First-principles data

| crystal | symmetry | case | functional | remark | result |
|---|---|---|---|---|---|
| hafnium dioxide | No. 29 | Ta$_\text{Hf}$-Y$_\text{Hf}$ complex, charge +1, spin 1/2, about C1 symmetry, nucleus: O with 2 Hf at 2.11 to 2.15 Å, 1 Y at 2.37 Å and 1 O at 2.38 Å, with the most spin | r²SCAN on HSE06 geometries | the electron may be partly the host's own; in a test radical the isotropic part was over 25% off the all-electron value | isotropic ¹⁷O HFCC -77.3 MHz; ¹⁷O dipolar hyperfine coupling T (A∥ = a$_{iso}$ + 2T) -89.4 MHz |
| amorphous Ga2O3 | - | Ga atom (neighbours O at 1.85, 1.87 and 1.87 Å; H at 1.60 Å; nearest metal Ga at 3.08 Å; 1.6 Å from the defect) at an O vacancy holding two H (charge 0; as two H on metals; the missing O was bonded to 3 Ga; nearest metals Ga at 1.7 Å, Ga at 2.1 Å, Ga at 2.9 Å, Ga at 3.2 Å and Ga at 3.5 Å) | HSE06 on r²SCAN geometries | such values missed their lab check; a learned potential made the glass; the sign means little, as η is near 1 | C_Q (e²qQ/h) of ⁷¹Ga 12.7 MHz; asymmetry parameter of the nuclear quadrupole interaction 0.96 |
| gaseous InMe2(NMe2) | - | name: (dimethylamido)dimethylindium | G0W0@ωB97X-D3(BJ)//ωB97X-D3(BJ) | not checked against measurements | negative of the energy of occupied level 8 relative to vacuum, counted from the highest, degenerate levels grouped 14.6 eV; negative of the energy of occupied level 9 relative to vacuum, counted from the highest, degenerate levels grouped 14.9 eV; negative of the energy of occupied level 10 relative to vacuum, counted from the highest, degenerate levels grouped 15.5 eV; negative of the energy of occupied level 11 relative to vacuum, counted from the highest, degenerate levels grouped 19.4 eV; negative of the energy of occupied level 12 relative to vacuum, counted from the highest, degenerate levels grouped 21.5 eV; negative of the energy of occupied level 13 relative to vacuum, counted from the highest, degenerate levels grouped 22.4 eV |
| amorphous In$_{2}$O$_{3}$ | - | O atom (bonded to 3 In; to 4 In without the defect; 3.65 Å from the defect) at an O vacancy (charge 0; the missing O was bonded to 4 In; nearest metals In at 2.0 Å, In at 2.1 Å, In at 2.3 Å, In at 2.8 Å and In at 3.4 Å) | LAK on r²SCAN geometries | such values missed their lab check; a learned potential made the glass; the structure isn't a minimum in HSE06; it may ionize in a larger cell | C_Q (e²qQ/h) of ¹⁷O 4.90 MHz |
| a shorted capacitor of tetragonal (P4mm) PbZr0.5Ti0.5O3 (001) between Ir-ended IrAl(001) electrodes | - | 17 cation planes thick, ending in PbO, ordered alloy, CsCl-type IrAl strained to fit the film, abrupt single-domain model | spin-polarized r²SCAN+rVV10 on geometries relaxed without spin | the same calculation in HSE06 missed its lab check; the electrode is strained by up to 5.7% | electron barrier height for polarization directed away from the interface 1.16 eV; conduction-band offset from the electrode Fermi level (P toward the interface) 1.32 eV; Φ$_{p}$ (P pointing away from the interface) 1.64 eV; depth of the valence-band maximum below the electrode Fermi level (P toward the interface) 1.48 eV |
| polar orthorhombic (Pca21) ZrO$_{2}$ with Pr on 6.25% of the cation sites and compensating vacancies on 1.56% of the O sites | - | fully relaxed, one Zr$_{30}$Pr$_{2}$O$_{63}$ SQS, uniform switching through the tetragonal P4_2/nmc structure | LDA | the same calculation in r2SCAN+rVV10 missed its lab check; real films switch at far lower fields | forward intrinsic coercive field (maximum-slope estimate from the switching path) 20.7 MV/cm; E$_{c}$,int from the path's maximum slope, backward direction 8.1 MV/cm |
| amorphous InGaO_x (In/Ga = 2/1) | - | In atom (bonded to 6 O; 2.63 Å from the defect) at interstitial H (charge -1; as a hydroxyl; nearest metals In at 2.6 Å, In at 2.6 Å, In at 2.8 Å, In at 2.9 Å and In at 3.3 Å) | r²SCAN | such values missed their lab check, which had only other elements; a learned potential made the glass; metals trap two of the electrons, and in HSE06 such forms are almost never as stable as charge +1 | ¹¹⁵In quadrupolar coupling constant C_Q 235 MHz; asymmetry parameter of the nuclear quadrupole interaction 0.89 |
| reactant adduct in the vapor-phase protolysis step Ti(OH)$_{3}$Cl + H$_{2}$O → Ti(OH)$_{4}$ + HCl | - | in the singlet electronic state | ωB97X-D3(BJ) | - | Ti–Cl separation for the bond that undergoes scission in the reaction 2.27 Å; MBO of the Ti–Cl bond that breaks in the reaction 0.92; H–O separation for the bond that undergoes scission in the reaction 0.97 Å; MBO of the H–O bond that breaks in the reaction 0.96; Ti-O internuclear distance for the bond formed in going from reactants to products 2.40 Å; Ti-O MBO (bond formed on reaction) 0.29 |
| amorphous mixed oxide of indium, gallium and zinc in the atomic proportions 10:1:1 | - | In atom (bonded to 5 O; 3.36 Å from the defect) at interstitial H (charge +1; as a hydroxyl; nearest metals Zn at 2.5 Å, In at 2.7 Å, In at 2.8 Å, In at 2.8 Å and In at 3.4 Å) | LAK on r²SCAN geometries | such values missed their lab check, which had only other elements; a learned potential made the glass | ¹¹⁵In quadrupolar coupling constant C_Q 236 MHz |
| C-type yttrium(III) oxide | - | Ge$_\text{Y}$-Hf$_\text{Y}$ complex, charge 0, on the Y site with 6 O at 2.28 Å and the Y site with 6 O at 2.25 to 2.33 Å, atom: O with 1 Hf at 2.09 Å and 2 Y at 2.20 to 2.21 Å, 2.1 Å from the defect | PBEsol ΔSCF on r²SCAN geometries | such values missed their lab check | ΔE$_{B}$(O 1s) relative to the perfect crystal -0.31 eV |
| Cl-doped ZnSe (F-43m, 6.9×10²⁰ cm⁻³, 3.12% of Se sites substituted) | - | neutral dopants in a periodic supercell, undoped r2SCAN lattice parameters, without SOC | TASK on r²SCAN geometries | not checked against measurements | doping-induced valence band edge shift (aligned at the host cores) -0.077 eV; unfolded weight at the valence band edge E$_{v}$ 96 %; Cl-projected weight of the valence-band edge 0.5 %; conduction-band shift ΔE$_{c}$ relative to the undoped crystal, aligned at the host cores -0.120 eV; fraction of spectral weight preserved at the conduction band edge 99 %; Cl contribution to the conduction band minimum 1.4 % |
| amorphous GaZnO_x (Ga/Zn = 1/1) | - | O atom (bonded to 1 Ga and 3 Zn; 3.26 Å from the defect) at an O vacancy holding two H (charge 0; as two H on metals; the missing O was bonded to 2 Ga and 1 Zn; nearest metals Ga at 1.7 Å, Ga at 2.0 Å, Zn at 2.4 Å, Zn at 3.0 Å and Zn at 3.3 Å) | r²SCAN | such values missed their lab check; a learned potential made the glass | C_Q (e²qQ/h) of ¹⁷O -2.65 MHz; asymmetry parameter of the nuclear quadrupole interaction 0.59 |
| F on O's site in amorphous In-Zn oxide (In:Zn = 5:1) | - | at an O site originally bonded to Zn at 1.97 Å, Zn at 2.01 Å, In at 2.16 Å, In at 2.18 Å | HISS | a learned potential made the glass; not checked against measurements; one site in one model | Fermi level, counted upwards from the conduction band minimum, at which the ion takes two electrons and parts into a neutral O vacancy and a distant ion (charge +1) 1.08 eV |
| C_i point defect near the interface of a-Al$_{2}$O$_{3}$ on a-InGa$_{3}$Zn$_{2}$O$_{8}$ | - | 0.8 Å into the amorphous InGa3Zn2O8 from interface 2, bonded to 1 Ga + 2 O at charge +2, bonded to 1 Ga + 1 In + 1 O at charge 0 | HSE06 | one site in one model | total spin magnetization in charge state +2 0.00 Bohr magnetons; C–O bond length, the shortest bond of the C atom, in charge state +2 1.240 Å; atomic charge of C in the intrinsic atomic orbital basis, charge state +2 0.34 e |
| (101)-oriented alpha-cristobalite SiO$_{2}$ with 4.9 Q3 Si-OH surface sites per nm² | - | band of the O-H stretch of hydrogen-bonded OH bonded to Si (one mode per cell) at the reacting site after the step O-HfCl3* + O → O-HfOCl2* + Cl (earlier: HfCl4 binds at O-H and loses Cl as HCl), cell covering 1.6 square nanometres | rev-vdW-DF2 | the product may have lower forms | average length of the stretching bonds 0.999 Å |
| hafnon (hafnium orthosilicate) | - | F$_\text{O}$-F$_\text{O}$ complex, charge +1, spin 1/2, about C2 symmetry, nucleus: F with 1 Si at 1.79 Å and 2 Hf at 2.22 to 2.35 Å, part of the defect, 1.79 Å from the atom with the most spin, mean of 2 alike | r²SCAN on HSE06 geometries | this charge is never the stable one; in a test radical the isotropic part was over 25% off the all-electron value | isotropic ¹⁹F hyperfine coupling constant 946 MHz; ¹⁹F dipolar hyperfine coupling T (A∥ = A$_{iso}$ + 2T) 151 MHz |